Q: What does r2SCAN+rVV10 give for Rb2HgNpBr6 in R-3?
A: The mean electron effective mass is 18.00 m_e.

Task: estimate the DFT (r2SCAN) result for Zn2SnTa2O8 in C2/c.
Answer: mean electron effective mass 5.10 m_e